First-principles data

MS2 gives a Sb dopant on a Se site (site 1 of 2) in ordered CdS₀.₆Se₀.₄ (space group R3m) (25% Sb) a computed gap between filled and empty levels of 0.000 eV.

PBE0 predicts that a neutral vacant Si site in ScLuSi₂O₇ (space group C2) (33-atom cell) has a computed gap between filled and empty levels of 3.467 eV, a net spin moment of the cell of 4 μB and a largest spin moment on one atom of 0.909 μB.

GFN1-xTB (tight binding) gives Si on a lattice site in a sheet of carbon (C) (1.85% Si) a computed gap between filled and empty levels of 0.000 eV.

PBEsol gives a neutral vacant Mg site in CrVMgO₄ (space group Imma) (28-atom cell) a computed gap between filled and empty levels of 0.000 eV.

PBE predicts that Si substituting for As in Ga4P2AsSb (space group Amm2) (1 in 4) has a computed gap between filled and empty levels of 0.000 eV.

PBE+D3(BJ) predicts that Br substituting for Se (next to 3 Ga) in In3GaTe2Se2 (space group P3m1) (1 in 8) has a computed gap between filled and empty levels of 0.000 eV.

LDA gives a neutral vacant S site (next to 3 Sn) in Sn₂TiS₄Se₂ (space group P3̄m1) (36-atom cell) a computed gap between filled and empty levels of 0.000 eV.

PBE gives a Ce dopant on an In site in yttrium indate (YInO₃) (space group R3c) (12.5% Ce) a computed gap between filled and empty levels of 1.529 eV.